r²SCAN run on tetragonal Pt5InGe in P4/mmm, neutral platinum vacancy (12-fold site), 28-atom supercell, referenced to the pure elements finished: formation energy = 0.60 eV
MACE-MPA-0 (machine-learned potential) run on rhombohedral Mg2Rh3Ge2 in R-3m, neutral germanium-on-rhodium antisite defect (14-fold site), 28-atom supercell, referenced to the pure elements finished: formation energy = 1.80 eV
MACE-MPA-0 (machine-learned potential) run on tetragonal CaPt2In7 in I4/mmm, neutral indium vacancy (5-fold site), 30-atom supercell, referenced to the pure elements finished: formation energy = 0.94 eV
r²SCAN run on Ba2Au3Si in Pmm2, neutral Si-on-Au antisite (next to 3 Au), 24-atom cell, from the pure elements finished: formation energy = 0.39 eV
GGA-PBEsol run on MgPd5Ga2 in I4/mmm, neutral Mg-on-Ga antisite, 32-atom cell, from the pure elements finished: formation energy = 0.05 eV
PET-OMat-S (machine-learned potential) run on orthorhombic Nb13W3 in Amm2, neutral niobium vacancy (site 3 of 7), niobium-rich, 32 atoms/cell finished: formation energy = 3.17 eV
r²SCAN+D3(BJ)-ATM run on tetragonal Ca2MgZn4Al3 in P-4m2, neutral zinc-on-aluminum antisite defect (5-fold site), 30-atom supercell, referenced to the pure elements finished: formation energy = 0.08 eV
BEEF-vdW run on monoclinic RhAu2Bi4 in C2/m, neutral gold vacancy (next to 6 Bi and 2 Rh), 28-atom supercell, referenced to the pure elements (remark: doubtful: it includes the strain energy of another functional's geometry) finished: formation energy = 0.01 eV
rVV10 run on monoclinic TaWMo2S8 in Pm, neutral sulfur vacancy (site 5 of 8), 24-atom supercell, referenced to the pure elements finished: formation energy = 3.32 eV
HSE run on ScCu4ZnAl2 in P4/mmm, neutral Cu vacancy, 32-atom cell, from the pure elements (remark: doubtful: it includes the strain energy of another functional's geometry) finished: formation energy = 0.37 eV
GGA-PBEsol run on Zn3S2Te in R3m, neutral Te vacancy, 24-atom cell, from the pure elements finished: formation energy = 2.15 eV
GGA-PBEsol run on tetragonal SrCuF4 in I4/mcm, neutral copper vacancy, 24-atom supercell, referenced to the pure elements finished: formation energy = 4.04 eV
HSE run on orthorhombic Ti5Ga2Sn in Fmmm, neutral titanium vacancy (site 1 of 3), 32-atom supercell, referenced to the pure elements (remark: doubtful: it includes the strain energy of another functional's geometry) finished: formation energy = 1.96 eV
HSE run on monoclinic Ge4Si11C in Cm, neutral silicon vacancy (site 5 of 11), 32-atom supercell, referenced to the pure elements (remark: doubtful: it includes the strain energy of another functional's geometry) finished: formation energy = 3.32 eV
PET-OMat-S (machine-learned potential) run on monoclinic Ag4GaSn in C2/m, neutral native silver interstitial, 24-atom supercell, referenced to the pure elements finished: formation energy = 0.66 eV
HSE run on rhombohedral ordered PbS0.5Te0.5 in R-3m, neutral lead-on-sulfur antisite defect, 32-atom supercell, referenced to the pure elements (remark: doubtful: it includes the strain energy of another functional's geometry) finished: formation energy = 3.13 eV
HSE run on W2IrCo in P4/mmm, neutral Ir-on-W antisite, 32-atom cell, from the pure elements (remark: doubtful: it includes the strain energy of another functional's geometry) finished: formation energy = -0.02 eV
r²SCAN run on orthorhombic CaAg2 in Imma, neutral calcium vacancy, silver-rich, 24 atoms/cell finished: formation energy = 1.58 eV
GGA-PBEsol run on monoclinic KAgCl3 in C2/c, neutral silver vacancy, 30-atom supercell, referenced to the pure elements (remark: doubtful) finished: formation energy = 2.15 eV
HSE run on HfTa2Nb5N8 in P1, neutral N vacancy (site 7 of 8), 32-atom cell, from the pure elements (remark: doubtful: it includes the strain energy of another functional's geometry) finished: formation energy = 3.22 eV
HSE run on tetragonal K3NiO2 in P4_12_12, neutral oxygen vacancy, 24-atom supercell, referenced to the pure elements (remark: doubtful: it includes the strain energy of another functional's geometry) finished: formation energy = 4.78 eV
HSE run on hexagonal NbPtCu in P-6m2, neutral copper vacancy, 36-atom supercell, referenced to the pure elements (remark: doubtful: it includes the strain energy of another functional's geometry) finished: formation energy = 1.22 eV
r²SCAN run on orthorhombic CrIr5 in Amm2, neutral iridium vacancy (site 2 of 5), chromium-rich, 36 atoms/cell finished: formation energy = 1.64 eV
SevenNet-l3i5 (machine-learned potential) run on Mg3RhAl3Si2 in P31m, neutral B interstitial, 54-atom cell, from the pure elements finished: formation energy = 0.98 eV
HSE run on hexagonal ZrMo2N3 in P6_3/mcm, neutral molybdenum-on-zirconium antisite defect, 36-atom supercell, referenced to the pure elements (remark: doubtful: it includes the strain energy of another functional's geometry) finished: formation energy = 1.73 eV
PET-OMat-S (machine-learned potential) run on La3Se2S in P-3m1, neutral La vacancy (next to 3 S and 3 Se), 24-atom cell, from the pure elements finished: formation energy = 2.08 eV
HSE run on TlO3Cl in R3m, neutral Cl vacancy, 35-atom cell, from the pure elements (remark: doubtful: it includes the strain energy of another functional's geometry) finished: formation energy = 4.73 eV
SevenNet-l3i5 (machine-learned potential) run on monoclinic Sn2Ge2STe3 in Pm, neutral tin vacancy (2-fold site), 32-atom supercell, referenced to the pure elements (remark: doubtful: it includes the strain energy of another functional's geometry) finished: formation energy = 0.52 eV
vdW-DF2 run on trigonal ZrSn4S2Se8 in P3m1, neutral selenium vacancy (site 1 of 8), 45-atom supercell, referenced to the pure elements (remark: doubtful: it includes the strain energy of another functional's geometry) finished: formation energy = 0.41 eV
r²SCAN+D3(BJ) run on trigonal Sr2Mg6Zn3 in P31m, neutral strontium vacancy, 33-atom supercell, referenced to the pure elements (remark: doubtful: it includes the strain energy of another functional's geometry) finished: formation energy = 2.94 eV
r²SCAN+rVV10 run on monoclinic Ti6PtNiSi8 in Pm, neutral titanium vacancy (site 6 of 6), 32-atom supercell, referenced to the pure elements finished: formation energy = 2.08 eV
vdW-DF-cx run on tetragonal Ba2IrO4 in I4/mmm, neutral iridium vacancy, 35-atom supercell, referenced to the pure elements (remark: doubtful: it includes the strain energy of another functional's geometry) finished: formation energy = 0.59 eV